[HSE06-D3(BJ)//r²SCAN+rVV10] bare (111) facet of bixbyite-structured Y2O3, reaction YCl3(CO)* + 3 H* (on O) → Y vacancy holding 3 H + YCl3(CO)(g) at a top Y atom (originally bonded to 5 O), 1.94 nm² cell (remark: not checked against measurements; a state may be metastable): desorption energy of the etching product = 7.01 eV
[HSE] hafnon (hafnium silicate), Y_{Hf}–Al_{Si} center, charge -1, spin 1/2, about Cs symmetry, nucleus: Hf with 8 O at 2.09 to 2.26 Å, 2.26 Å from the atom with the most spin: ∫(ρ↑ − ρ↓) dV over the atom's Voronoi cell = -0.011 electrons, p-projected spin magnetization within the atom's PAW sphere = -0.001 electrons, d-orbital spin population in the atom's PAW sphere = -0.011 electrons
[ωB97X-D3(BJ)] transition structure for the gas-phase insertion reaction between SiCl(CH3)3 and SiF2 to give CH3Si(CH3)2SiClF2, singlet path: magnitude of the imaginary vibrational frequency = 249 1/cm, sum of Hirshfeld atomic charges Σq over the fragment from reactant 1 = 0.10 e
[r²SCAN+rVV10] non-crystalline Si2N2O, reaction Si-N + CH3OH → Si-OCH3 + H-N of one molecule with one Si-N bond, at one 1.72 Å bond picked as typical, with the attacked Si bonded to 4 N, and the leaving N to 3 Si at angles of 118° and 128° to the bond (remark: not checked against measurements; a learned potential made the glass): initial-state energy (molecule next to the bond) referenced to the free gas and the bare glass = 2.65 eV
[RPBE//r²SCAN+rVV10] initially bare Au(100), after adsorbing 3.0 H per nm², removal of one surface atom as Au(g), 1.34 nm² cell (remark: not checked against measurements; an upper bound): E_removal (easiest site found, any ligands from the surface) = 2.93 eV
[GGA-PBEsol] zinc and tungsten co-doped ZrO2, monoclinic P21/c polymorph, 6.25% and 6.25% of cation sites respectively, stress-free, one quasi-random Zr28Zn2W2O64 cell: ε_r^S (static, mean) = 22.2, minimum principal static dielectric constant (clamped, constant strain) = 18.2, second-largest principal static permittivity at constant strain = 23.4, ε_max^S (static, largest principal value) = 25.0
[optB86b-vdW on r²SCAN geometries] HfB2 [P6/mmm], Rh migration by the vacancy mechanism, on Hf's site, paired with a vacancy of Hf, rich limits set by the pure elements or spontaneous vacancies, ignoring other compounds (remark: the same calculation in r2SCAN missed its lab check; may not be converged with the cell's size; diffusion in real samples may be far faster): diffusion activation energy at the equilibrium vacancy concentration under Hf-rich conditions = 9.23 eV, diffusion activation energy at the equilibrium vacancy concentration under B-rich conditions = 6.10 eV
[r²SCAN+rVV10] EtSH adsorbed on InP(100)-(2×2), ending in P dimers with one H each, coverage 0.72 per nm², intact: shortest adsorbate-surface S(ads)···In(surf) contact (non-bonded) = 3.46 Å
[r²SCAN on HSE06 geometries] beta-gallium(III) oxide [C2/m], Zn_{Ga}–Si_{Ga} center, charge +1, spin 1/2, on the Ga site with 4 O at a mean 1.84 Å and the Ga site with 4 O at a mean 1.84 Å, about C1 symmetry, nucleus: Ga with 4 O at 1.82 to 1.87 Å, 3.26 Å from the atom with the most spin (remark: the sign means little, as η is near 1): ⁶⁹Ga nuclear quadrupole coupling eQV_zz/h = 19.0 MHz
[ωB97X-D3(BJ)] gaseous In(OH)Cl2: magnitude of the dipole moment = 1.40 D
[HSE] ZB gallium arsenide, Ga_{As}–B_{Ga} center, charge -1, spin 1/2, about Cs symmetry, nucleus: Ga with 1 Ga at 2.43 Å and 3 As at 2.48 to 2.50 Å, 2.43 Å from the atom with the most spin (remark: rough, as it's sensitive to the k-mesh; the isotropic part lacks core polarization): ⁶⁹Ga principal hyperfine coupling constant (smallest in magnitude) = -61.8 MHz, intermediate-magnitude principal value of the ⁶⁹Ga hyperfine tensor = -62.6 MHz, gallium-69 hyperfine parameter along the principal axis of strongest coupling = -63.2 MHz
[RPBE on rescaled PBEsol geometries] cobalt (Co) [P63/mmc], free-standing 1.7 nm thick (10-10) film, 16 atomic layers, both faces Co-terminated and cut 0.71 Å above the next layer, 300 K, current along [0001] (remark: not checked against measurements): conductance per unit width in the ballistic limit (Fermi energy shifted by -0.2 eV) = 22.2 G₀/nm, conductance per unit width in the ballistic limit (Fermi energy shifted by -0.1 eV) = 22.0 G₀/nm, conductance per unit width in the ballistic limit (Fermi energy shifted by +0.1 eV) = 24.0 G₀/nm, conductance per unit width in the ballistic limit (Fermi energy shifted by +0.2 eV) = 24.4 G₀/nm
[LAK with a full core hole on r²SCAN geometries] amorphous oxide with a metal composition of In:Ga:Zn = 2:1:1, O atom (neighbours Ga at 1.90 Å (which has 4 O), In at 2.12 Å (5 O), In at 2.29 Å (6 O), In at 2.32 Å (5 O)), defect-free, quenched sample 5, 1 eV broadening, energy scale calibrated to ZnO's measured peak (remark: not checked against measurements; a learned potential made the glass): O K-edge absorption cross section at the 1st of 3 peaks = 1.08 Mb, maximum cross-section σ_max of O K-edge absorption peak 2 of 3 = 1.08 Mb, σ_peak (O K-edge XAS, peak 3 of 3) = 0.72 Mb
[r²SCAN] amorphous oxide with a metal composition of In:Ga:Zn = 3:2:1, Ga atom (with a share of the trapped electrons; neighbours O at 1.83, 1.88 and 1.95 Å; nearest metal In at 2.63 Å; 2.48 Å from the defect) at an O vacancy (charge 0; the missing O was bonded to 1 In, 1 Ga and 1 Zn; nearest metals Zn at 2.1 Å, In at 2.3 Å, Ga at 2.5 Å, Ga at 2.6 Å and Zn at 3.2 Å) (remark: not checked against measurements; a learned potential made the glass; with the core hole its sign may differ): Ga 1s XPS binding energy shift (initial-state approximation) referenced to the mean of all Ga sites in the defect-free film = 0.23 eV, Ga 1s binding energy shift in the initial-state approximation, relative to the same atom without the defect = 0.14 eV
[rev-vdW-DF2] step HCOOH* → COOH* + H* on DMPD-precovered Ru(10-15) (1.2 DMPD/nm²), 1.69 nm² cell, dmpd: 2,4-dimethylpentadienyl (remark: this method missed its lab check on clean surfaces' barriers; the clean surface was searched harder than the layer; the clean surface's cell may differ in width; the clean surface's value is doubtful): change in apparent activation energy relative to the clean surface, both measured from the gas phase = 0.26 eV
[HSE] Hf0.5Zr0.5O2 with the monoclinic P21/c structure, Ag acceptors on 6.25% of the cation sublattice, O-site vacancies (4.69%) providing charge compensation, stress-free, one quasi-random Hf15Zr15Ag2O61 cell (remark: not checked against measurements): theoretical E_gap (counting any defect levels) = 3.89 eV